Computed values

formula  case  functional  remark  +3/+2 trap level above the valence band edge of 4H-SiC [eV]
a Si vacancy with added 4 H near the interface of SiO2 on the polar faces of 4H-SiC  0.7 Å into the 4H-SiC from interface 1, the Si face, (0001), of 4H-SiC against SiO2  TASK  one site in one model; one charge is only metastable; the defect moves or rebonds away from this site; includes a wider rearrangement of the stack; its depth differs with its charge; a broken-symmetry spin state; the same calculation in HSE06 missed its lab check  -2.47